Calculated properties

[CuI2(H2O)3] in aqueous solution, square-pyramidal, 2S+1 = 2 | B3LYP-D4/C-PCM with 12 explicit outer waters | average copper–iodine bond length 2.670 Å | average copper–water bond length 2.147 Å | number of H-bonds donated to outer-shell waters 6 | count of accepted hydrogen bonds from outer-sphere water 4